P42/nmc tetragonal HfO2, Gd on 6.25% of cation sites, compensating O vacancies on 1.56% of O sites (clamped to the polar phase's (111) plane at +1% biaxial strain, in its own lowest orientation, one quasi-random Hf30Gd2O63 cell) was studied in DFT (r2SCAN) (remark: not checked against measurements; the tetragonal cell is distorted, and is tetragonal only on average), where its shortest edge of the pseudocubic cell equals 5.092 Å, its middle edge of the pseudocubic cell equals 5.104 Å and its longest edge of the pseudocubic cell equals 5.206 Å.

Within DFT (r2SCAN), ZrO2:Sr,W (3.12 and 3.12 cat%, respectively) in the monoclinic P21/c phase (stress-free, one quasi-random Zr30SrWO64 cell) (remark: not checked against measurements) is found to have a shortest edge of the pseudocubic cell of 5.165 Å, a middle edge of the pseudocubic cell of 5.237 Å and a longest edge of the pseudocubic cell of 5.330 Å.

Within DFT-PBEsol, antipolar orthorhombic Pbca Hf0.5Zr0.5O2 (stress-free, one quasi-random Hf16Zr16O64 cell) is found to have a shortest edge of the pseudocubic cell of 5.006 Å, a middle edge of the pseudocubic cell of 5.058 Å and a longest edge of the pseudocubic cell of 5.233 Å.

Within DFT-PBEsol, monoclinic Hf0.5Zr0.5O2, space group P21/c, doped with cadmium (6.25% of cation sites) and containing 3.12% compensating oxygen vacancies (stress-free, one quasi-random Hf15Zr15Cd2O62 cell) (remark: not checked against measurements) is found to have a shortest edge of the pseudocubic cell of 5.124 Å, a middle edge of the pseudocubic cell of 5.201 Å and a longest edge of the pseudocubic cell of 5.301 Å.

Within r2SCAN+rVV10, tetragonal (P42/nmc) Hf0.5Zr0.5O2 with Ba on 3.12% of the cation sites and compensating vacancies on 1.56% of the O sites (clamped to the polar phase's (111) plane at 0% biaxial strain, in its own lowest orientation, one quasi-random Zr16Hf15BaO63 cell) (remark: not checked against measurements; the tetragonal cell is distorted, and is tetragonal only on average) is found to have a shortest edge of the pseudocubic cell of 5.107 Å, a middle edge of the pseudocubic cell of 5.134 Å and a longest edge of the pseudocubic cell of 5.154 Å.

scandium-doped Hf0.5Zr0.5O2 in the polar Pca2_1 phase, Sc on 6.25% of cation sites with compensating V_O on 1.56% of O sites (clamped to the polar phase's (111) plane at +1% biaxial strain, in its own lowest orientation, one quasi-random Hf15Zr15Sc2O63 cell) was studied in DFT (LDA) (remark: not checked against measurements), where its shortest edge of the pseudocubic cell equals 5.012 Å, its middle edge of the pseudocubic cell equals 5.048 Å and its longest edge of the pseudocubic cell equals 5.205 Å.

Within r2SCAN+rVV10, monoclinic (P21/c) ZrO2 with Ti on 9.38% of the cation sites (stress-free, one quasi-random Zr29Ti3O64 cell) (remark: not checked against measurements) is found to have a shortest edge of the pseudocubic cell of 5.101 Å, a middle edge of the pseudocubic cell of 5.198 Å and a longest edge of the pseudocubic cell of 5.283 Å.

tetragonal (P42/nmc) ZrO2 doped with 6.25 at.% Ti (cation basis) (stress-free, one quasi-random Zr30Ti2O64 cell) was studied in DFT-PBEsol (remark: not checked against measurements), where its shortest edge of the pseudocubic cell equals 5.058 Å, its middle edge of the pseudocubic cell equals 5.061 Å and its longest edge of the pseudocubic cell equals 5.182 Å.

ZrO2, tetragonal, S.G. P42/nmc (clamped to the polar phase's (001) plane at -1% biaxial strain, in its own lowest orientation) was studied in DFT (r2SCAN) (remark: not checked against measurements), where its shortest edge of the pseudocubic cell equals 5.021 Å, its middle edge of the pseudocubic cell equals 5.112 Å and its longest edge of the pseudocubic cell equals 5.233 Å.

P42/nmc tetragonal Hf0.5Zr0.5O2, Sc on 12.5% of cation sites, compensating O vacancies on 3.12% of O sites (clamped to the polar phase's (111) plane at -2% biaxial strain, in its own lowest orientation, one quasi-random Hf14Zr14Sc4O62 cell) was studied in DFT (LDA) (remark: not checked against measurements), where its shortest edge of the pseudocubic cell equals 4.998 Å, its middle edge of the pseudocubic cell equals 5.004 Å and its longest edge of the pseudocubic cell equals 5.051 Å.

antipolar Pbca-ZrO2 with 6.25% of the host cations replaced by scandium and 1.56% of the oxygen sites left vacant to compensate (clamped to the polar phase's (001) plane at +2% biaxial strain, in its own lowest orientation, one quasi-random Zr30Sc2O63 cell) was studied in DFT-PBEsol (remark: not checked against measurements), where its shortest edge of the pseudocubic cell equals 4.945 Å, its middle edge of the pseudocubic cell equals 5.151 Å and its longest edge of the pseudocubic cell equals 5.351 Å.

Within DFT-PBEsol, non-polar orthorhombic (Pbcn) HfO2 with uncompensated vacancies on 1.56% of the O sites (stress-free, Hf32O63 cell) (remark: not checked against measurements) is found to have a shortest edge of the pseudocubic cell of 4.914 Å, a middle edge of the pseudocubic cell of 5.191 Å and a longest edge of the pseudocubic cell of 5.695 Å.

vacancy-containing HfO2, antipolar o-phase (Pbca), 6.25% of O lattice sites unoccupied without compensation (stress-free, Hf32O60 cell) was studied in DFT (r2SCAN) (remark: not checked against measurements), where its shortest edge of the pseudocubic cell equals 5.000 Å, its middle edge of the pseudocubic cell equals 5.022 Å and its longest edge of the pseudocubic cell equals 5.236 Å.

Within DFT (LDA), Sc/Nb co-doped orthorhombic Pbcn HfO2 with 6.25% Sc and 6.25% Nb on the cation sites (stress-free, one quasi-random Hf28Sc2Nb2O64 cell) (remark: not checked against measurements) is found to have a shortest edge of the pseudocubic cell of 4.866 Å, a middle edge of the pseudocubic cell of 5.138 Å and a longest edge of the pseudocubic cell of 5.642 Å.

P42/nmc tetragonal ZrO2, Pr on 6.25% of cation sites, compensating O vacancies on 1.56% of O sites (stress-free, one quasi-random Zr30Pr2O63 cell) was studied in hybrid DFT (HSE06) (remark: not checked against measurements), where its shortest edge of the pseudocubic cell equals 5.111 Å, its middle edge of the pseudocubic cell equals 5.111 Å and its longest edge of the pseudocubic cell equals 5.222 Å.

antipolar orthorhombic ZrO2 (Pbca) with 3.12 cat.% La, 3.12 cat.% Gd and charge-compensating oxygen vacancies (1.56% of O sites) (stress-free, one quasi-random Zr30LaGdO63 cell) was studied in r2SCAN+rVV10 (remark: not checked against measurements), where its shortest edge of the pseudocubic cell equals 5.052 Å, its middle edge of the pseudocubic cell equals 5.120 Å and its longest edge of the pseudocubic cell equals 5.282 Å.